Relaxed structures from a DFT study of GeCl4 adsorbed on bare monoclinic HfO2(-111)

They can include metastable forms and reference structures, such as a clean host or a free molecule. Learned potentials proposed many of the starting structures, and made any amorphous part.

A slab (Cl4GeHf36O72), relaxed in r2SCAN+rVV10 with the first 36 atoms held:
113
Lattice="11.8704 0 0 -4.9449 11.0328 0 0 0 30" pbc="T T F"
O 7.925 3.174 5
O 2.319 6.852 5
O -3.286 10.529 5
O 10.59 0.415 5.448
O 4.985 4.093 5.448
O -0.62 7.771 5.448
O 4.385 0.5 5.553
O -1.22 4.177 5.553
O 5.045 7.855 5.553
O 8.164 0.628 5.949
Hf 9.442 2.306 5.904
O 2.559 4.306 5.949
Hf 3.837 5.984 5.904
O -3.046 7.983 5.949
Hf -1.768 9.662 5.904
O 1.771 1.988 6.135
O 8.036 5.665 6.135
O 2.431 9.343 6.135
Hf 3.791 2.556 6.16
Hf -1.815 6.234 6.16
Hf 4.451 9.911 6.16
Hf 6.25 0.095 6.445
Hf 0.579 0.316 6.425
Hf 0.645 3.773 6.445
Hf 6.844 3.994 6.425
Hf 6.91 7.45 6.445
Hf 1.239 7.671 6.425
O 5.826 2.099 6.943
O 0.221 5.776 6.943
O 6.486 9.454 6.943
O -0.571 2.208 7.154
O 5.695 5.886 7.154
O 0.089 9.564 7.154
O 8.513 3.061 7.492
O 2.908 6.738 7.492
O -2.697 10.416 7.492
O 3.737 2.892 8.129
O -1.872 6.57 8.132
O 4.394 10.232 8.13
O 6.634 0.182 8.493
O 1.03 3.856 8.498
O 7.297 7.532 8.504
O 0.226 0.259 8.733
O 6.495 3.947 8.736
O 0.885 7.617 8.73
Hf 5.482 2.022 9.032
Hf -0.122 5.703 9.03
Hf 6.156 9.379 9.04
O 4.207 0.432 9.195
O -1.385 4.105 9.208
O 4.883 7.781 9.237
Hf -0.284 2.236 9.277
Hf 5.969 5.921 9.305
Hf 0.377 9.599 9.265
O 9.637 1.675 9.55
Hf 8.541 3.522 9.478
Hf 2.931 7.21 9.494
Hf -2.679 10.884 9.513
O 4.031 5.344 9.567
O -1.56 9.029 9.574
Hf 8.371 0.082 9.734
Hf 2.764 3.746 9.74
Hf -2.834 7.457 9.747
O 1.761 1.83 10.04
O 2.427 9.185 10.037
O 8.04 5.511 10.05
O 7.222 1.926 10.273
O 1.619 5.598 10.277
O -3.99 9.268 10.3
O 4.513 2.883 10.638
O -1.087 6.567 10.636
O 5.186 10.285 10.623
O -0.276 2.669 11.297
O 5.996 6.312 11.343
O 0.425 10.13 11.253
O 8.829 3.575 11.604
O 3.247 7.233 11.625
O -2.427 10.91 11.64
O 8.034 0.02 11.812
O 2.409 3.657 11.821
O -3.182 7.341 11.833
Hf 7.756 5.386 12.225
Hf 7.606 2.005 12.337
Hf 2.004 5.654 12.326
Hf 2.05 9.157 12.328
Hf 1.41 1.751 12.355
Hf -3.604 9.318 12.412
Hf 4.468 3.224 12.607
O 6.491 3.808 12.603
Hf -1.119 6.904 12.603
O 0.901 7.458 12.592
Hf 5.123 10.579 12.594
O 0.22 0.066 12.72
O 6.286 8.772 12.691
O 5.71 1.489 12.844
O 0.107 5.139 12.844
Hf -0.528 10.835 12.849
Hf -1.175 3.451 12.896
Hf 4.974 7.192 12.878
O -1.602 8.948 13.08
O 9.476 1.61 13.213
O 3.88 5.237 13.185
O 3.276 1.675 13.307
O -2.324 5.351 13.287
O 3.899 9.072 13.271
O 0.343 2.591 13.782
O 6.696 6.286 13.797
O 0.992 9.969 13.754
Cl -3.567 8.312 15.097
Ge 6.944 6.536 15.572
Cl 4.76 7.23 15.552
Cl 7.613 4.459 15.822
Cl 7.097 6.967 17.713

A slab (Cl4GeHf36O72), relaxed in r2SCAN+rVV10 with the first 36 atoms held:
113
Lattice="11.8704 0 0 -4.9449 11.0328 0 0 0 30" pbc="T T F"
O 7.925 3.174 5
O 2.319 6.852 5
O -3.286 10.529 5
O 10.59 0.415 5.448
O 4.985 4.093 5.448
O -0.62 7.771 5.448
O 4.385 0.5 5.553
O -1.22 4.177 5.553
O 5.045 7.855 5.553
O 8.164 0.628 5.949
Hf 9.442 2.306 5.904
O 2.559 4.306 5.949
Hf 3.837 5.984 5.904
O -3.046 7.983 5.949
Hf -1.768 9.662 5.904
O 1.771 1.988 6.135
O 8.036 5.665 6.135
O 2.431 9.343 6.135
Hf 3.791 2.556 6.16
Hf -1.815 6.234 6.16
Hf 4.451 9.911 6.16
Hf 6.25 0.095 6.445
Hf 0.579 0.316 6.425
Hf 0.645 3.773 6.445
Hf 6.844 3.994 6.425
Hf 6.91 7.45 6.445
Hf 1.239 7.671 6.425
O 5.826 2.099 6.943
O 0.221 5.776 6.943
O 6.486 9.454 6.943
O -0.571 2.208 7.154
O 5.695 5.886 7.154
O 0.089 9.564 7.154
O 8.513 3.061 7.492
O 2.908 6.738 7.492
O -2.697 10.416 7.492
O 3.736 2.891 8.128
O -1.873 6.572 8.131
O 4.402 10.266 8.127
O 6.64 0.186 8.499
O 1.033 3.853 8.499
O 7.301 7.538 8.498
O 0.227 0.273 8.737
O 6.491 3.943 8.726
O 0.887 7.625 8.737
Hf 5.485 2.019 9.028
Hf -0.118 5.709 9.022
Hf 6.156 9.381 9.045
O 4.212 0.43 9.193
O -1.388 4.104 9.195
O 4.874 7.786 9.166
Hf -0.294 2.248 9.295
Hf 5.981 5.927 9.266
Hf 0.376 9.61 9.297
Hf 8.534 3.548 9.484
Hf 2.936 7.229 9.499
Hf -2.676 10.859 9.485
O 9.651 1.676 9.607
O 4.042 5.353 9.574
O -1.558 9.023 9.571
Hf 8.378 0.069 9.742
Hf 2.777 3.777 9.725
Hf -2.851 7.452 9.761
O 1.775 1.825 10.049
O 8.022 5.519 10.039
O 2.42 9.2 10.047
O 7.226 1.931 10.277
O 1.617 5.601 10.271
O -3.977 9.286 10.283
O 4.523 2.893 10.628
O -1.095 6.544 10.63
O 5.132 10.189 10.632
O -0.21 2.774 11.328
O 6.004 6.441 11.267
O 0.422 10.124 11.303
O 8.861 3.593 11.603
O 3.24 7.241 11.605
O -2.352 10.947 11.616
O 8.047 0.014 11.848
O 2.427 3.675 11.809
O -3.209 7.38 11.839
Hf 1.526 1.695 12.197
O 0.167 0.176 12.345
Hf 7.601 2.007 12.316
Hf 7.661 5.512 12.331
Hf 2.023 5.668 12.324
Hf 2.068 9.145 12.352
Hf -3.56 9.389 12.437
Hf 4.494 3.258 12.59
O 6.508 3.812 12.57
Hf -1.098 6.891 12.582
O 0.918 7.435 12.62
Hf 5.136 10.589 12.61
Hf -1.298 3.534 12.819
O 6.374 8.865 12.847
O 5.727 1.493 12.889
O 0.135 5.077 12.912
Hf 5.074 7.191 12.859
Hf -0.535 10.815 12.947
O -1.53 8.845 12.972
O 9.511 1.659 13.166
O 3.881 5.28 13.211
O 3.303 1.749 13.256
O -2.337 5.368 13.274
O 3.931 9.027 13.315
O 6.583 6.296 13.765
O 1.015 9.951 13.798
O 0.363 2.438 13.88
Cl -2.951 10.521 14.69
Ge -0.167 1.86 15.415
Cl 5.707 11.011 15.495
Cl 10.187 3.394 15.75
Cl 1.203 2.008 17
